According to TASK, H_i point defect near the interface of a-HfO₂ on a-Al₂O₃ (distance to interface 1 = 2.7 Å, in a-HfO₂, CN(O) = 1 at q = +1, CN(Hf) = 2 at q = -1) (remark: one site in one model; shallow levels aren't counted; includes a wider rearrangement of the stack; its depth differs with its charge) has a stable charge with the Fermi level at the VBM of amorphous HfO2 of 1 e and a stable charge with the Fermi level at the CBM of amorphous HfO2 of -1 e.